Computed values

At the MEAM (force field) level, Fe1 Mn1 Ni1 (space group #107) shows a bulk modulus of 161 GPa.